Simulation summary

According to LAK on r²SCAN geometries, an O atom (bonded to 2 In and 1 Ga; 1.64 Å from the defect) at interstitial H (charge -1; as a hydroxyl; nearest metals Ga at 2.5 Å, In at 2.6 Å, In at 2.9 Å, Ga at 2.9 Å and In at 3.0 Å) in amorphous InGaZnO4 of low density (5.24 g/cm³) (remark: such values missed their lab check; a learned potential made the glass; metals trap two of the electrons, and in HSE06 such forms are almost never as stable as charge +1; includes a lasting rearrangement of the glass; the sign means little, as η is near 1) has a C_Q(¹⁷O) of 2.55 MHz.
At the HSE06 on r²SCAN geometries level, an O atom (bonded to 2 Ga and 1 Zn; 2.86 Å from the defect) at interstitial H (charge -1; as a hydroxyl; nearest metals Zn at 2.2 Å, Ga at 2.3 Å, Zn at 2.5 Å, Zn at 2.6 Å and Zn at 2.7 Å) in amorphous Ga-Zn oxide (Ga:Zn = 1:5) (remark: such values missed their lab check; a learned potential made the glass; metals trap two of the electrons, and in HSE06 such forms are almost never as stable as charge +1; includes a lasting rearrangement of the glass) shows a C_Q(¹⁷O) of 5.02 MHz.
According to r²SCAN with semicore states, an O atom (bonded to 2 In and 2 Zn at 1.97 to 2.28 Å) (the lower in coupling of 2 such) in indium zinc oxide (amorphous, 1 In per 1 Zn) (defect-free, melt-quenched sample 1) (remark: such values missed their lab check; a learned potential made the glass) has a C_Q(¹⁷O) of -1.50 MHz.
According to r²SCAN, an O atom (bonded to 4 Zn; 3.29 Å from the defect) at an O vacancy (charge +2; the missing O was bonded to 4 Zn; nearest metals Zn at 2.4 Å, Zn at 2.5 Å, Zn at 2.5 Å, Zn at 2.6 Å and Zn at 2.8 Å) in indium zinc oxide (amorphous, 1 In per 3 Zn) (remark: such values missed their lab check; a learned potential made the glass; the sign means little, as η is near 1) has a C_Q(¹⁷O) of 2.07 MHz and an asymmetry parameter of the nuclear quadrupole interaction of 0.93.
According to HSE06 on r²SCAN geometries, an O atom (neighbours Ga at 1.89 Å (which has 4 O), Ga at 1.94 Å (4 O), In at 2.39 Å (6 O); 3.24 Å from the defect) at an O vacancy (charge 0; the missing O was bonded to 1 In and 2 Ga; nearest metals In at 1.7 Å, Ga at 1.8 Å, Ga at 2.5 Å, Ga at 3.3 Å and In at 3.4 Å) in amorphous In-Ga oxide (In:Ga = 2:1) (remark: such values missed their lab check; a learned potential made the glass; includes a lasting rearrangement of the glass) has a C_Q(¹⁷O) of -4.43 MHz and an asymmetry parameter of the nuclear quadrupole interaction of 0.82.
According to LAK on r²SCAN geometries, an O atom (bonded to 3 In and 1 Zn; 3.13 Å from the defect) at interstitial H (charge -1; as H on metal; nearest metals Zn at 1.7 Å, In at 2.0 Å, Ga at 2.7 Å, In at 3.2 Å and In at 3.3 Å) in a-In–Ga–Zn–O with cation ratio In:Ga:Zn = 2:1:1 (remark: such values missed their lab check; a learned potential made the glass; usually not the lowest form at this charge) has a C_Q(¹⁷O) of 1.65 MHz.
At the r²SCAN level, an O atom (bonded to 4 In at 2.12 to 2.29 Å) in amorphous In-Ga-Zn oxide (In:Ga:Zn = 5:1:3) (defect-free, quenched sample 4) (remark: such values missed their lab check; a learned potential made the glass) shows a C_Q(¹⁷O) of 4.06 MHz and an asymmetry parameter of the nuclear quadrupole interaction of 0.28.
At the LAK on r²SCAN geometries level, an O atom (bonded to 1 In and 2 Ga; 2.91 Å from the defect) at an O vacancy (charge 0; the missing O was bonded to 2 In and 1 Ga; nearest metals Ga at 1.5 Å, In at 1.8 Å, In at 2.5 Å, Ga at 3.4 Å and Zn at 3.5 Å) in amorphous In-Ga-Zn oxide (In:Ga:Zn = 3:1:2) (remark: such values missed their lab check; a learned potential made the glass) shows a C_Q(¹⁷O) of 4.48 MHz.
At the r²SCAN with semicore states level, an O atom (bonded to 4 In at 2.12 to 2.37 Å) in a-In–Ga–Zn–O with cation ratio In:Ga:Zn = 3:1:1 (defect-free, melt-quenched sample 1) (remark: such values missed their lab check; a learned potential made the glass) shows a C_Q(¹⁷O) of -2.71 MHz.
At the r²SCAN level, an O atom (bonded to 1 In and 2 Ga; 2.70 Å from the defect) at an O vacancy holding two H (charge +2; as one H on metal and a hydroxyl; the missing O was bonded to 2 In and 1 Ga; nearest metals Ga at 1.9 Å, In at 2.3 Å, In at 2.3 Å, Ga at 3.6 Å and In at 3.7 Å) in indium gallium oxide (amorphous, 1 In per 1 Ga) (remark: such values missed their lab check; a learned potential made the glass) shows a C_Q(¹⁷O) of 5.89 MHz and an asymmetry parameter of the nuclear quadrupole interaction of 0.41.
According to HSE06 on r²SCAN geometries, an O atom (of a hydroxyl; neighbours In at 2.20 Å (which has 4 O), In at 2.50 Å (6 O), In at 2.52 Å (6 O); H at 0.993 Å; 0.99 Å from the defect) at interstitial H (charge -1; as a hydroxyl; nearest metals In at 2.3 Å, In at 2.6 Å, In at 2.7 Å, In at 2.8 Å and In at 3.0 Å) in amorphous In2O3 (remark: such values missed their lab check; a learned potential made the glass; it may ionize in a larger cell; metals trap two of the electrons, and in HSE06 such forms are almost never as stable as charge +1; includes a lasting rearrangement of the glass; the sign means little, as η is near 1) has a C_Q(¹⁷O) of 4.64 MHz and an asymmetry parameter of the nuclear quadrupole interaction of 0.69.
At the HSE06 on r²SCAN geometries level, an O atom (neighbours Ga at 1.81 Å (which has 3 O), Zn at 1.99 Å (5 O), In at 2.12 Å (5 O); 2.75 Å from the defect) at an O vacancy holding two H (charge 0; as two H on metals; the missing O was bonded to 1 Ga and 2 Zn; nearest metals Zn at 1.8 Å, Zn at 1.9 Å, Ga at 2.4 Å, Zn at 3.3 Å and Ga at 3.3 Å) in a-In–Ga–Zn–O with cation ratio In:Ga:Zn = 1:1:4 (remark: such values missed their lab check; a learned potential made the glass) shows a C_Q(¹⁷O) of -3.33 MHz and an asymmetry parameter of the nuclear quadrupole interaction of 0.85.
According to r²SCAN, an O atom (bonded to 3 In and 1 Zn; to 2 In and 1 Zn without the defect; 3.58 Å from the defect) at interstitial H (charge -1; as a hydroxyl; nearest metals Zn at 2.5 Å, Zn at 2.5 Å, In at 2.6 Å, In at 2.9 Å and In at 3.0 Å) in a-In–Ga–Zn–O with cation ratio In:Ga:Zn = 4:2:3 (remark: such values missed their lab check; a learned potential made the glass; it may ionize in a larger cell; metals trap two of the electrons, and in HSE06 such forms are almost never as stable as charge +1) has a C_Q(¹⁷O) of 2.38 MHz and an asymmetry parameter of the nuclear quadrupole interaction of 0.55.
At the LAK on r²SCAN geometries level, an O atom (bonded to 3 Ga; 2.76 Å from the defect) at an O vacancy (charge 0; the missing O was bonded to 3 Ga; nearest metals Ga at 1.5 Å, Ga at 1.6 Å, Ga at 2.2 Å, Ga at 3.4 Å and Ga at 3.7 Å) in gallium zinc oxide (amorphous, 5 Ga per 1 Zn) (remark: such values missed their lab check; a learned potential made the glass) shows a C_Q(¹⁷O) of 5.28 MHz.
At the r²SCAN level, an O atom (bonded to 2 In and 1 Ga at 1.90 to 2.22 Å) in a-In–Ga–Zn–O with cation ratio In:Ga:Zn = 1:3:2 (defect-free, melt-quenched sample 2) (remark: such values missed their lab check; a learned potential made the glass) shows a C_Q(¹⁷O) of 5.15 MHz and an asymmetry parameter of the nuclear quadrupole interaction of 0.21.